## Pd6In2BiSb (P-6m2), on the lattice of Ni6In2BiSb
r2SCAN results
density of states within about 0.2 eV of the Fermi level: 0.352 states/eV per atom

## Y3O4At (P4/mmm)
HSE06 results
onset of strong absorption (10 per μm): 4.023 eV
reflectance at 589 nm: 13.20 %
refractive index at 589 nm: 2.142
extinction coefficient at 589 nm: 0.000
refractive index at 193 nm: 2.519
extinction coefficient at 193 nm: 0.876

## Mg2Be3S4Se (Imm2)
PET-OMAD-S (machine-learned potential) results
bulk modulus: 73 GPa

## Cr4Fe (I4/m)
MACE-MPA-0 (machine-learned potential) results
bulk modulus: 188 GPa